PBEsol predicts that RbPrSe2 (space group R-3m) (at 2 GPa) has a dilatation ΔV/V of -4.767 %. PBEsol predicts that YBa$_5$N$_6$ (space group No. 12) (remark: doubtful) has an a of 6.747 Å, a cell parameter along the b axis of 11.41 Å, a unit-cell parameter c of 6.769 Å and a conventional unit-cell parameter β of 112.1 °. PBEsol predicts that Cu$_4$La$_4$O$_4$SSe$_3$ (space group No. 99) has a volume of 17.1 Å^3/atom. MS-B86bl predicts that Ca3LaSe4 (space group Cmmm) (on the lattice of Sr3LaSe4) has a N(E) within ~0.2 eV of E$_F$ of 0.337 states/eV per atom. PBEsol predicts that MgCdZnHgS4 (space group Pmm2) has a shear modulus (VRH average) of 19.72 GPa, a Young's modulus (Voigt–Reuss–Hill average) of 53.66 GPa, a Poisson's ratio from the Hill-averaged bulk and shear moduli of 0.360, a longitudinal wave velocity of the polycrystalline aggregate of 4.329 km s⁻¹ and a transverse sound velocity v$_t$ of the polycrystalline aggregate of 2.023 km s⁻¹. r2SCAN predicts that WV$_2$N$_3$ (space group No. 143) has a volume of 9.8 Å^3/atom. r2SCAN+rVV10 predicts that FeGe$_4$O$_4$ (space group No. 72) (remark: doubtful: two programs disagree under rev-vdW-DF2) has an a of 6.623 Å and a cell parameter along the b axis of 13.29 Å. LDA gives CsRbSn2O3 (space group R-3m) (+1.2% shear strain between [1-100] and [0001]) a computed E$_{gap}$ of 0.78 eV. optB88-vdW gives VZr$_2$Sb (space group No. 123) (same cell size and shape as Zr$_2$NbSb) a N(E) within ~0.2 eV of E$_F$ of 0.858 states/eV per atom and a mean carrier speed at the Fermi energy of 2.854 10⁵ m/s. r2SCAN+D3(BJ) predicts that Mo$_3$NbSe$_6$Te$_2$ (space group No. 156) (remark: doubtful: the average over energy may be far from the value at the Fermi level itself, and can even change the other way) has a N(E) within ~0.4 eV of E$_F$ of 0.251 states/eV per atom. rev-vdW-DF2 predicts that SnW2O8 (space group P-3m1) has a volume of 16.0 Å^3/atom. rSCAN gives CaMnF6 (space group P312) a computed E$_{gap}$ of 3.24 eV. SevenNet-l3i5 (machine-learned potential) predicts that In$_3$BN$_2$As$_2$ (space group No. 8) has a K$_0$ of 81 GPa. r2SCAN gives ScZnGaO4 (space group R3m) (-1.2% biaxial strain in the (0001) plane) a volume of 11.2 Å^3/atom. r2SCAN gives TiNbPd8 (space group P4/m) (at 6 GPa) a N(E) within ~0.2 eV of E$_F$ of 0.820 states/eV per atom. r2SCAN gives Al$_4$AgCo$_3$ (space group No. 156) a magnetic moment per atom of 0.59 μB per atom. r2SCAN+D3(BJ) predicts that HfZrTaSe6 (space group P3m1) (+1% biaxial strain in the (0001) plane, other dimensions held) has a N(E) within ~0.2 eV of E$_F$ of 0.311 states/eV per atom, a strain energy of 2.219 meV per atom and an avg. in-plane stress (+ = tension) of 1.484 GPa. PBEsol predicts that MnLiTl$_2$H$_6$ (space group No. 164) has a theoretical density of 6.837 g/cm3, a mean nearest-neighbour distance of 1.872 Å and an average Tl-site bond length (18 nearest neighbors) of 2.950 Å. LDA predicts that Ag$_2$CaS$_2$ (space group No. 164) has a strong-absorption edge at α = 10 × 10⁴ cm⁻¹ of 2.506 eV, a reflectance R at λ = 589 nm of 25.33 %, a n at 589 nm of 2.974, a k at 589 nm of 0.373, a n at 193 nm of 1.944 and a k at 193 nm of 1.776. PBEsol gives Zn$_2$CdO$_3$ (space group No. 156) a shear modulus (VRH average) of 25.45 GPa, a Young's modulus (Voigt–Reuss–Hill average) of 71.51 GPa, a C$_{11}$ of 165.4 GPa, a C$_{12}$ of 98.27 GPa, a C$_{13}$ of 96.01 GPa and a C$_{33}$ of 225.8 GPa. r2SCAN gives VRb$_2$I$_5$Br (space group No. 107) an E$_f$ of -1.28 eV/atom. PET-OMat-S (machine-learned potential) gives Pb$_3$Co$_8$Mn$_4$Si (space group No. 166) a shear modulus (VRH average) of 68.94 GPa, a Young's modulus (Voigt–Reuss–Hill average) of 180.4 GPa, a C$_{11}$ of 270.0 GPa, a C$_{12}$ of 106.9 GPa, a C$_{13}$ of 102.9 GPa and a C$_{33}$ of 246.0 GPa. r2SCAN+rVV10 predicts that C$_4$H$_8$N$_2$O$_2$Se (space group No. 2) (uniaxial [010] strain of +1.5%) has a volume of 9.5 Å^3/atom. PBEsol predicts that ZnCaSi (space group No. 187) has a theoretical density of 3.555 g/cm3, a mean nearest-neighbour distance of 2.646 Å, an a of 4.114 Å, a unit-cell parameter c of 4.257 Å and an average Ca-site bond length (12 nearest neighbors) of 3.189 Å. PBEsol predicts that Cu2MnSbS4 (space group Fmm2) (spins up-up-down) (remark: doubtful) has an energy relative to the ferromagnetically initialized state of 45.83 meV per Mn atom. PBEsol gives YLaO$_2$Te (space group No. 107) (ε$_{biax}$ = -2.4% in the (001) plane) a volume of 19.5 Å^3/atom. LDA predicts that Ni$_3$Cr (space group No. 47) (ε$_{biax}$ = +1.5% in the (001) plane) has a magnetic moment per atom of 0.00 μB per atom. PBEsol predicts that AgNiW$_2$ (space group No. 25) (under 4 GPa) has a N(E) within ~0.2 eV of E$_F$ of 0.708 states/eV per atom and a mean carrier speed at the Fermi energy of 3.591 10⁵ m/s. rVV10 predicts that VZr$_2$S$_2$Se$_4$ (space group No. 156) has a N(E) within ~0.2 eV of E$_F$ of 0.327 states/eV per atom, a spin polarisation of the electronic states near the Fermi level of 65.22 %, a shear modulus (VRH average) of 21.46 GPa, a Young's modulus (Voigt–Reuss–Hill average) of 54.05 GPa, a C$_{11}$ of 102.9 GPa and a C$_{12}$ of 30.63 GPa. rev-vdW-DF2 predicts that SnC$_2$N$_2$O$_2$ (space group No. 2) has an orientationally averaged effective hole mass (harmonic average) of 1.201 m_e. PBEsol predicts that CoTaGe (space group No. 215) has a volume of 15.8 Å^3/atom. MACE-MPA-0 (machine-learned potential) gives K$_2$CAs$_2$ (space group No. 12) (remark: without LO-TO splitting) a highest optical phonon frequency at Γ of 1001 cm⁻¹.